Calculated properties

Nb2CN (space group P4/nmm), +1.5% uniaxial strain along [001] by PET-MAD-S 1.6 (machine-learned potential) -> elastic strain energy 3.509 meV/atom, applied uniaxial stress (σ > 0 for tension) 6.546 GPa
InScO₃ (space group R32, #155), [11-20] axis strained uniaxially by +0.8% by PBEsol -> elastic strain energy 0.437 meV/atom, applied uniaxial stress (σ > 0 for tension) 1.563 GPa
Mo₄S₃Se₄Te (space group Cm, #8), [010] axis strained uniaxially by +0.8% by PET-MAD-S 1.6+D3(BJ) (machine-learned potential) -> elastic strain energy 0.689 meV/atom, applied uniaxial stress (σ > 0 for tension) 1.321 GPa
TiO₂-II, biaxial ε_∥ = -1.5%, (010) plane by Buckingham (force field) -> elastic strain energy 5.302 meV/atom, average in-plane normal stress (+ tensile, − compressive) -5.712 GPa
Ge3Si5C4 (space group Pm), +2.4% biaxial strain in the (100) plane, other dimensions held by PBE (remark: doubtful) -> elastic strain energy 11.09 meV/atom
Al3AsSb2 (space group P3m1), +3% biaxial strain in the (11-20) plane by LDA (VWN) (remark: doubtful: it includes the strain energy of another functional's geometry) -> elastic strain energy 40.45 meV/atom
Bi3SbSe3Te3 (space group Cm), +3% biaxial strain in the (001) plane, other dimensions held by LDA -> elastic strain energy 13.87 meV/atom, average in-plane normal stress (+ tensile, − compressive) 2.205 GPa
GaCuSSe (space group Cc, #9), biaxial ε_∥ = +2.4%, (100) plane by PBE -> elastic strain energy 9.652 meV/atom, average in-plane normal stress (+ tensile, − compressive) 3.024 GPa
CuMg₂O₃ (space group Immm, #71), [010] axis strained uniaxially by -0.8% by MACE-MPA-0 (machine-learned potential) -> elastic strain energy 0.313 meV/atom, applied uniaxial stress (σ > 0 for tension) -1.318 GPa
B-Nb2O5 (space group C2/c), +2% uniaxial strain along [010], other dimensions held by CHGNet 0.3.0 (machine-learned potential) -> elastic strain energy 2.225 meV/atom, applied uniaxial stress (σ > 0 for tension) 2.761 GPa
rock-salt ZnO, +1% (001) biaxial strain, out-of-plane dimension fixed by LDA -> elastic strain energy 2.514 meV/atom, average in-plane normal stress (+ tensile, − compressive) 4.228 GPa
cubic InAs (space group F-43m, #216), [001]–[110] shear strain: +6.75% by PBE+D3(BJ) -> elastic strain energy 13.78 meV/atom, τ_shear 2.295 GPa
Zn₅S₃Se₂ (space group Cm, #8), +3% axial strain along [001] at fixed cross-section by PET-MAD-S 1.6 (machine-learned potential) -> elastic strain energy 7.047 meV/atom, applied uniaxial stress (σ > 0 for tension) 3.600 GPa
Zn₇MgO₈ (space group Pm, #6), [010] axis strained uniaxially by +0.8% by PET-OMat-S (machine-learned potential) -> elastic strain energy 0.315 meV/atom, applied uniaxial stress (σ > 0 for tension) 0.983 GPa
WLa₂O₆ (space group P2₁2₁2₁, #19), [010] axis strained uniaxially by +1% by PBEsol -> elastic strain energy 0.500 meV/atom, applied uniaxial stress (σ > 0 for tension) 1.270 GPa
A-La₂O₃, +2% axial strain along [1-100] at fixed cross-section by PET-MAD-S 1.6 (machine-learned potential) -> elastic strain energy 3.905 meV/atom, applied uniaxial stress (σ > 0 for tension) 3.717 GPa